ScGa3O6 (#8) | PBEsol | ΔHf -2.28 eV/atom
RbKTl4Bi2 (#166) | LDA (remark: doubtful: it includes the strain energy of another functional's geometry) | ΔHf -0.20 eV/atom